Simulation summary

* alpha-quartz germania, interstitial Au atom (Auᵢ), in the growth that favours it most, with chemical potentials relative to the elements of 0 eV for Au: r²SCAN with HSE06 band edges (remark: a lower state may be missing; not checked against measurements) E_form at the VBM (q = +1) -0.69 eV, E_form at the VBM (q = 0) 4.07 eV, E_form at the VBM (q = -1) 8.09 eV, formation energy with the Fermi level at midgap 2.05 eV
* Ti2N (P42/mnm), Br trapped at a vacancy of Ti, Br next to 4 N and 5 Ti, including the vacancy's formation, Br taken from HBr with release of H2, removed Ti referred to the pure element: r²SCAN+rVV10 on rescaled r²SCAN geometries (remark: not checked against measurements) energy of solution ΔE_sol (ZPE not included) 4.60 eV, zero-point-corrected dissolution energy (zero-point term from r²SCAN) 4.61 eV
* adsorbate-free Al(111), band of the Al-Mo stretch of Mo bonded to four Al, two Cl and O (mixed with the motion of the slab's own bonds; one mode per cell) at the reacting site after the step MoO2Cl2 → MoOCl2* + O*, 1.1 nm² cell: rev-vdW-DF2 (remark: not checked against measurements; the product may have lower forms; less sure, as it couples to atoms that were held) infrared intensity per cell for polarization perpendicular to the surface 3.5 km/mol
* luzonite Ga₃AlAs₄ (P4̄3m, No. 215), interstitial Si atom (Siᵢ), an ordered alloy, with the pure elements as reservoirs: hybrid DFT (HSE06) (remark: a lower state may be missing; not checked against measurements) formation energy with the Fermi level at midgap 4.02 eV, favored charge state for the Fermi level at the gap center 2 e, E_form at the VBM (q = +2) 2.35 eV, E_form at the VBM (q = 0) 4.19 eV, E_form at the VBM (q = -2) 7.43 eV